First-principles data

GGA-PBEsol gives CCr6Se2 (space group C2/m, no. 12) a mean first-shell distance ⟨R⟩ for the Cr site of 2.141 Å. r²SCAN gives Cr3W2 (space group C2/m, no. 12) a mean first-shell distance ⟨R⟩ for the Cr site of 2.715 Å.